First-principles data

- PaSO (F-43m, No. 216): optB88-vdW D(E) averaged from about 0.4 eV below to about 0.4 eV above E_F 1.651 states/eV per atom
- platinum palladium nickel germanide PtPd2NiGe4 (Pm, No. 6): DFT (PBE) D(E) averaged from about 0.4 eV below to about 0.4 eV above E_F 0.292 states/eV per atom